First-principles data

HfZrO4 (P-1) | r²SCAN | B_0: 198 GPa
YGa3 (Pm-3m) | r²SCAN | G-modulus: 40 GPa | Young's modulus (Y): 102 GPa
PdInSn (Fmmm), (110) facet | r²SCAN | specific surface energy: 0.71 J/m2
BaMoO3 (100)/sodium chloride (100) stack | r2SCAN+rVV10 (remark: this method failed a lab check: work of separation) | W_sep: 1.24 J/m2
P-3m1 SnS2(0001) on P-3m1 ZrS2(0001) | r2SCAN+rVV10 | W_sep: 0.294 J/m2 | shortest interatomic distance across the interface: 3.67 Å | interface dipole: -0.0122 eV
NbGa3 (112)/GST124 (0001) stack | r2SCAN+rVV10 (remark: this method failed a lab check: work of separation) | W_sep: 0.849 J/m2
Ni(001) on CaSnO3(001) (orthorhombic perovskite structure) | r2SCAN+rVV10 with HSE06 band edges | φ_Bn: 0.847 eV
Fm-3m Au(111) on R32 Ga7Te10(01-12) | r2SCAN+rVV10 (remark: this method failed a lab check: work of separation) | W_sep: 1.04 J/m2
magnesium oxide (100)/cubic strontium zirconate (100) heterointerface | r2SCAN+rVV10 with HSE06 band edges | E_v(MgO) - E_v(SrZrO3): -0.0510 eV | E_c(MgO) - E_c(SrZrO3): 1.79 eV
Ba4PdN2Br (R-3m) | r2SCAN+rVV10 | magnetic moment: 0.00 μB per atom
Pbcn W2C(010) on P-3m1 Mg3Sb2(0001) | r2SCAN+rVV10 (remark: this method failed a lab check: work of separation) | W_sep: 2.53 J/m2
hexagonal niobium nitride (10-10)/calcium selenide (100) stack, lattice match 2 | r2SCAN+rVV10 | shortest interatomic distance across the interface: 2.95 Å | interface dipole: 0.703 eV